CuMg4O5 in C2/m, No. 12 by r2SCAN meta-GGA => Cu RMS displacement per axis at 0 K 0.039 angstrom, Mg RMS displacement per axis at 0 K 0.048 angstrom, O RMS displacement per axis at 0 K 0.052 angstrom
Rb2CoSe2 in Ibam by r2SCAN+rVV10 => net magnetization 0.0 μB/atom